Calculations on the reaction SiH2CH3* + H* → SiH2* + CH4(g) (elimination from an adsorbed fragment; the group's CH3 leaves with the other site's H) at neighbouring atoms of two dimers in one row (Ge-SiH2CH3 and Ge-H) on otherwise hydrogen-terminated Ge(001) 2x1 surface (periodic surface cell, 2.56 nm²) with rev-vdW-DF2//r2SCAN+rVV10 (remark: not checked against measurements; a lower path may exist; a spin crossing wasn't calculated; a state with two lone dangling bonds may have a lower, spin-polarized form; other bonds change too; the path's product lies well above the lowest) yield a reverse barrier from the adsorbed products of 1.31 eV.

Calculations on the near-interface V_Ga-3H complex at Al2O3 on GaN(0001) (0.8 Å deep in GaN, interface 1, Ga-face (0001) GaN/Al2O3) with HISS (remark: one site in one model; a broken-symmetry spin state; not checked against measurements) yield a total binding energy with respect to 3 isolated H atoms (positive = stable), with the charge state held at 0 of 14.29 eV.

With HSE06, we obtain for a nearest-neighbor Ca_Zr–N_O pair in monoclinic zirconium dioxide (P21/c) (charge +2, spin 1/2, on the O site with 3 Zr at a mean 2.09 Å, about C1 symmetry, nucleus: O with 1 N at 1.37 Å and 3 Zr at 2.27 to 2.39 Å, 1.37 Å from the atom with the most spin) an a_iso(¹⁷O) of -13.3 MHz, an anisotropic part b of the ¹⁷O hyperfine interaction (A∥ = a_iso + 2b) of -21.2 MHz, an e²qQ/h for ¹⁷O of -12.2 MHz, an EFG asymmetry parameter η of 0.41, a spin density integrated over the atom's Voronoi cell of 0.109 electrons and a net s-electron spin within the atom's projector augmented-wave sphere of 0.002 electrons.

With PBE0-D3(BJ)/SMD//B3LYP-D4, we obtain for the aqueous cleavage of the Si-H bond of Si(OH)-H on an edge of a ten-atom cage cut from silicon and capped with H, as on a (100) face (a cluster model of silicon) by HF2⁻ with NH4⁺ (with 3 extra waters treated explicitly, 1 mol L⁻¹ preassembled etchant, direct pathway involving no adduct) (remark: this method missed its lab check) a ΔG‡ at 25 °C (maximum rise in G from the reactants or any prior minimum) of 88.9 kJ mol⁻¹ and a per-bond log10 TST rate (rate in s⁻¹) for 1 M preassociated etchant at T = 25 °C of -2.8.

Calculations on the band of the O-H stretch of weakly hydrogen-bonded OH bonded to Si (one mode per cell) at the reacting site before the step O-SiH3* + H2O → O-SiH2(OH)* + H2 (earlier: SiH3(NiPr2) binds at O-H and loses NiPr2 as HNiPr2) on α-cristobalite SiO2(101) slab bearing 4.9 single silanols (≡Si-OH) per square nanometer of surface (supercell cross-section 1.6 nm²) with r2SCAN+rVV10 (remark: such values missed their lab check in r2SCAN+rVV10) yield a harmonic vibrational frequency of 3764 cm⁻¹ and a harmonic wavenumber ν̃ of the deuterated analogue (D instead of H) of 2742 cm⁻¹.

Calculations on the removal of one surface atom as Ti(g) on rearranged form of bare C54-TiSi2(001), after adsorbing 0.6 Br per nm² (1.57 nm² cell) with rev-vdW-DF2//r2SCAN+rVV10 (remark: not checked against measurements; a rebuilt layer, which a real surface needn't reach; an upper bound) yield a removal energy at the easiest site found, with any ligands taken from the surface of 7.16 eV.

Calculations on an isolated Al adatom on Ti(0001) under 1.5% biaxial compressive strain with PBEsol (remark: not checked against measurements; the program warned about an electronic state) yield a minimum activation energy for surface diffusion by hopping of 0.030 eV.

With DD-PBE0 on HSE06 geometries, we obtain for Zr on Al's site next to interstitial H in alpha-Al2O3 (R-3c) (charge -2, spin 1, about C3 symmetry, nucleus: Zr with 1 H at 1.78 Å and 6 O at 2.15 to 2.26 Å, part of the defect and with the most spin) (remark: hardly checked against measurements for such a metal; much of the isotropic part may be the PAW potential's error; the isotropic part is numerically unsure by about 3 MHz; the orbital term is left out, and may be large; the isotropic part lacks core polarization) an a_iso(⁹¹Zr) of 143 MHz.

With RPBE//r2SCAN+rVV10, we obtain for the etch step CF4(g) → CF3 (near the surface, with no covalent bond to it) + F (on 1 Cu), with the surface's Cu-Cu and Cu-Cu formed (CF4 breaking its C-F bond) on bare (111)-oriented Cu2O substrate (supercell cross-section 1.24 nm²) (remark: not checked against measurements; the surface is metastable, as it has a lower form) a barrier height ΔE‡ above the adsorbed pre-reaction complex of 1.49 eV, a transition-state energy minus the sum of the isolated reactant energies of 1.75 eV, an Ea,rev of -0.07 eV and an overall Ea (max. rise from any state to a later state) of 1.81 eV.

With TASK, we obtain for the N_Si point defect near the Si4O5N2/Si(001) interface (3.9 Å from interface 1 on the Si side) (remark: one site in one model; the same calculation in HSE06 missed its lab check) an Et − Ev (0/-1), Si of 0.76 eV.

Calculations on the ligand redistribution AlH(CH3)2(g) + SiH4(g) → AlH2(CH3)(g) + SiH3CH3(g) with PW6B95-D3(BJ)//ωB97X-D3(BJ) (remark: not checked against measurements) yield a ΔrH(298 K) of 4.0 kJ mol⁻¹.

Calculations on O on N's site next to S on N's site in wurtzite AlN (P63mc) (charge +1, spin 1/2, about C1 symmetry, nucleus: Al with 3 N at 1.88 to 1.91 Å and 1 O at 2.04 Å, 2.69 Å from the atom with the most spin) with DD-PBE0 on HSE06 geometries (remark: this charge is never the stable one) yield an aluminum-27 nuclear quadrupole coupling eQV_zz/h of 12.0 MHz and a spin density integrated over the atom's Voronoi cell of 0.171 electrons.